DFT results

hexagonal ordered W<sub>0.8</sub>Mo<sub>0.2</sub>N (space group P-6m2), neutral point defect V<sub>W</sub> (site 1 of 2), 40-atom supercell, elemental reference states by DFT (r2SCAN) (remark: doubtful: it includes the strain energy of another functional's geometry) => defect formation enthalpy ΔH<sub>f</sub> -2.73 eV
cubic MgCdIn<sub>4</sub>O<sub>8</sub> (space group F-43m), neutral point defect Mg<sub>In</sub>, 28-atom supercell, elemental reference states by RPBE (remark: doubtful: it includes the strain energy of another functional's geometry) => defect formation enthalpy ΔH<sub>f</sub> -0.79 eV
tetragonal BaPt<sub>2</sub>S<sub>3</sub> (space group P4<sub>1</sub>2<sub>1</sub>2), neutral point defect Li<sub>i</sub>, 24-atom supercell, elemental reference states by DFT-PBE => defect formation enthalpy ΔH<sub>f</sub> -0.03 eV
GeSi3C3Sn (space group R3m), neutral Si vacancy (site 3 of 3), 32-atom cell, from the pure elements by DFT (r2SCAN) (remark: doubtful) => defect formation enthalpy ΔH<sub>f</sub> -0.31 eV
trigonal ordered WS<sub>0.5</sub>Se<sub>1.5</sub> (space group P3m1), neutral point defect V<sub>S</sub>, 24-atom supercell, elemental reference states by DFT (LDA) (remark: doubtful: it includes the strain energy of another functional's geometry) => defect formation enthalpy ΔH<sub>f</sub> 4.39 eV
trigonal ordered In<sub>0.5</sub>Al<sub>0.5</sub>N (space group P3m1), neutral point defect In<sub>i</sub>, 36-atom supercell, elemental reference states by DFT (LDA) (remark: doubtful: it includes the strain energy of another functional's geometry) => defect formation enthalpy ΔH<sub>f</sub> 8.22 eV
orthorhombic WMo<sub>2</sub>Si<sub>6</sub> (space group C222), neutral point defect V<sub>Mo</sub>, 36-atom supercell, elemental reference states by DFT-PBE (remark: doubtful: it includes the strain energy of another functional's geometry) => defect formation enthalpy ΔH<sub>f</sub> 2.74 eV
orthorhombic ZrMoS<sub>4</sub> (space group Pmma), neutral point defect S<sub>Mo</sub>, 24-atom supercell, elemental reference states by MACE-MPA-0 (machine-learned potential) (remark: doubtful: it includes the strain energy of another functional's geometry) => defect formation enthalpy ΔH<sub>f</sub> 4.71 eV
HgBa2CuO4 (space group P4/mmm), neutral O interstitial, 32-atom cell, from the pure elements by SevenNet-l3i5 (machine-learned potential) => defect formation enthalpy ΔH<sub>f</sub> 0.41 eV
orthorhombic Hf<sub>2</sub>WTiO<sub>8</sub> (space group Cmmm), neutral point defect V<sub>O</sub> (next to 2 Hf and 1 Ti), 24-atom supercell, elemental reference states by DFT (LDA) => defect formation enthalpy ΔH<sub>f</sub> 7.24 eV
trigonal SnSi<sub>5</sub>C<sub>4</sub>Ge<sub>2</sub> (space group P3m1), neutral point defect Sn<sub>Si</sub> (site 3 of 5), 36-atom supercell, elemental reference states by SevenNet-0 (machine-learned potential) => defect formation enthalpy ΔH<sub>f</sub> 1.12 eV
hexagonal ordered W<sub>0.25</sub>Mo<sub>0.75</sub>Se<sub>2</sub> (space group P-6m2), neutral point defect V<sub>Se</sub> (site 1 of 4), 36-atom supercell, elemental reference states by PBE+D3(BJ) => defect formation enthalpy ΔH<sub>f</sub> 3.16 eV
C49 ZrSi<sub>2</sub>, neutral point defect V<sub>Si</sub> (next to 4 Si and 4 Zr), 30-atom cell, Si-rich growth conditions by DFT (r2SCAN) => defect formation enthalpy ΔH<sub>f</sub> 1.63 eV
orthorhombic Ti<sub>2</sub>CN (space group Amm2), neutral point defect V<sub>N</sub> (site 2 of 3), 24-atom supercell, elemental reference states by DFT-PBEsol => defect formation enthalpy ΔH<sub>f</sub> 3.01 eV
PtAs2 (space group P-3m1), neutral As-on-Pt antisite, 27-atom cell, As-rich by r2SCAN+rVV10 (remark: doubtful: it includes the strain energy of another functional's geometry) => defect formation enthalpy ΔH<sub>f</sub> 0.47 eV
trigonal ordered In<sub>0.5</sub>Ga<sub>0.5</sub>As (space group P3m1), neutral point defect V<sub>As</sub> (next to 1 Ga and 3 In), 36-atom supercell, elemental reference states by DFT (r2SCAN) => defect formation enthalpy ΔH<sub>f</sub> 2.11 eV
Sn2GeSiO8 (space group P2/m), neutral Sn vacancy, 48-atom cell, from the pure elements by DFT (r2SCAN) (remark: doubtful: it includes the strain energy of another functional's geometry) => defect formation enthalpy ΔH<sub>f</sub> 11.92 eV
tetragonal ordered AlP<sub>0.2</sub>As<sub>0.8</sub> (space group I-4), neutral point defect As<sub>Al</sub> (next to 3 As and 1 P), 30-atom supercell, elemental reference states by DFT (LDA) (remark: doubtful: it includes the strain energy of another functional's geometry) => defect formation enthalpy ΔH<sub>f</sub> 2.40 eV
Ti5Al2C3 (space group R-3m), neutral C vacancy (site 1 of 2), 40-atom cell, from the pure elements by DFT-PBEsol => defect formation enthalpy ΔH<sub>f</sub> 2.41 eV
NbWTe₄ (space group P6̄m2), neutral Te vacancy defect (VTe) (next to 3 Nb), 24-atom cell, μ_i = μ_i(pure element) by MACE-MPA-0 (machine-learned potential) (remark: doubtful: it includes the strain energy of another functional's geometry) => defect formation enthalpy ΔH<sub>f</sub> 2.39 eV
trigonal PbCdSnTe<sub>3</sub> (space group P3m1), neutral point defect V<sub>Te</sub> (next to 3 Pb and 3 Sn), 24-atom supercell, elemental reference states by rev-vdW-DF2 (remark: doubtful: it includes the strain energy of another functional's geometry) => defect formation enthalpy ΔH<sub>f</sub> 1.95 eV
rhombohedral InGaZnO<sub>4</sub> (space group R3m), neutral point defect V<sub>O</sub> (next to 3 Ga), 28-atom supercell, elemental reference states by PBE+D3 (remark: doubtful: it includes the strain energy of another functional's geometry) => defect formation enthalpy ΔH<sub>f</sub> 4.06 eV
tetragonal MgAg<sub>2</sub>SiS<sub>4</sub> (space group I-4), neutral point defect Si<sub>S</sub>, 32-atom supercell, elemental reference states by DFT-PBE (remark: doubtful: it includes the strain energy of another functional's geometry) => defect formation enthalpy ΔH<sub>f</sub> 3.67 eV
AlB2-type TaB<sub>2</sub>, neutral point defect O<sub>i</sub>, 24-atom cell, Ta-rich growth conditions by DFT (r2SCAN) => defect formation enthalpy ΔH<sub>f</sub> 2.42 eV
monoclinic SnSi<sub>5</sub>Ge<sub>6</sub> (space group Cm), neutral point defect V<sub>Si</sub> (site 4 of 5), 36-atom supercell, elemental reference states by DFT-PBEsol => defect formation enthalpy ΔH<sub>f</sub> 2.47 eV
trigonal Mg<sub>4</sub>S<sub>2</sub>SeTe (space group P3m1), neutral point defect V<sub>Mg</sub> (next to 3 S and 1 Se), 32-atom supercell, elemental reference states by DFT (r2SCAN) (remark: doubtful: it includes the strain energy of another functional's geometry) => defect formation enthalpy ΔH<sub>f</sub> 5.51 eV
hexagonal NaSb<sub>3</sub>F<sub>10</sub> (space group P6<sub>3</sub>), neutral point defect Cu<sub>i</sub>, 28-atom supercell, elemental reference states by DFT-PBE => defect formation enthalpy ΔH<sub>f</sub> 2.72 eV
MnCoNi6 (space group P4/mmm), neutral Mn-on-Co antisite, 32-atom cell, from the pure elements by DFT (r2SCAN) (remark: doubtful: it includes the strain energy of another functional's geometry) => defect formation enthalpy ΔH<sub>f</sub> -1.11 eV
rhombohedral Cd<sub>2</sub>InGa<sub>3</sub>O<sub>8</sub> (space group R-3m), neutral point defect In<sub>i</sub>, 28-atom supercell, elemental reference states by DFT (r2SCAN) (remark: doubtful: it includes the strain energy of another functional's geometry) => defect formation enthalpy ΔH<sub>f</sub> 4.91 eV
Cd5SeTe4 (space group Cm), neutral Te interstitial, 30-atom cell, from the pure elements by DFT-PBEsol => defect formation enthalpy ΔH<sub>f</sub> 1.37 eV
AlB2-type YSi<sub>2</sub>, neutral point defect C<sub>i</sub>, 24-atom cell, Y-rich growth conditions by DFT-PBEsol => defect formation enthalpy ΔH<sub>f</sub> 1.66 eV
tetragonal BaTiO<sub>3</sub> (space group P4mm), neutral point defect Ti<sub>Ba</sub>, 40-atom supercell, elemental reference states by DFT-PBE (remark: doubtful: it includes the strain energy of another functional's geometry) => defect formation enthalpy ΔH<sub>f</sub> 2.35 eV